[scalar-relativistic LDA] two-atom system of uncharged Lu and Pb in free space, lowest-lying state found, unrestricted orbitals (remark: unlike r2SCAN's): net number of unpaired electrons at 2.6 Å = 1